Computed values

compound, symmetry, case, theory, remark, result
BaScAuS₃, "P2₁/m, #11", -, HISS, -, calculated smallest direct gap 1.315 eV; hole mass (harmonic mean over directions) 0.641 m_e
Zr₂S, "P6₃/mmc, #194", "molybdenum-on-zirconium substitution, 1 of 16 replaced", r²SCAN+SOC, -, substitution energy 2.32 eV
V₃B₂, "P4/mbm, #127", "zinc-on-vanadium substitution (12-fold site), 1 of 18 replaced", HSE03, -, density of states within about 0.4 eV of the Fermi level 0.302 states/eV per atom
C15 ZrCr₂, "Fd3̄m, #227", "yttrium-on-zirconium substitution, 1 of 8 replaced", r²SCAN+rVV10, doubtful: it includes the strain energy of another functional's geometry, substitution energy 1.68 eV
Ba₅Ga₂Bi₅, "C2/m, #12", "(110)-oriented surface, slab thickness = 13.4 Å", PET-OMAD-S (machine-learned potential), -, surface energy 0.47 J/m²
NiAu2Zn, P4mm, "(110) surface, 8.1 Å film", HSE06, -, calculated band gap 0.00 eV
K₂PtH₄, "P4₂/mnm, #136", "(100)-oriented surface, slab thickness = 13.9 Å", MS2, doubtful: it includes the strain energy of another functional's geometry, surface energy 0.23 J/m²
Zr₂Ta₃Ge₄, "P2₁/c, #14", -, MS-PBEl, doubtful: it includes the strain energy of another functional's geometry, formation energy -0.69 eV per atom
InSiTe₃, "P3̄1m, #162", "strontium-on-indium substitution, 1 of 6 replaced", r²SCAN+D3(BJ), doubtful, substitution energy -1.76 eV
Rh₄Co, "R3̄m, #166", "(101̄1)-oriented surface, slab thickness = 6.9 Å", PBEsol, -, magnetic moment 0.43 μB per atom
MgCu₂GeSe₄, "I4̄2m, #121", "(100)-oriented surface, slab thickness = 5.7 Å", HISS, -, electron affinity 3.26 eV
PdNi₇, "P4/mmm, #123", -, PBEsol+DMFT, -, largest lasting moment of a d shell in the paramagnet 0.398 μB; largest instantaneous moment of a d shell 1.050 μB
K₂IrBr₆, "C2/m, #12", "(001)-oriented surface, slab thickness = 5.9 Å", PBEsol+SOC, doubtful, work function 5.65 eV
NiSn₂, "Pnma, #62", "(010)-oriented surface, slab thickness = 8.0 Å", LDA, -, density of states within about 0.2 eV of the Fermi level 0.582 states/eV per atom
SrHOI, "Pnma, #62", "(010)-oriented surface, slab thickness = 8.4 Å", r²SCAN+D3(BJ), -, electron affinity 1.39 eV
LaFeSn3, I4mm, "Co substituting for Fe, 1 in 5", OFR2, doubtful: it includes the strain energy of another functional's geometry, substitution energy -0.63 eV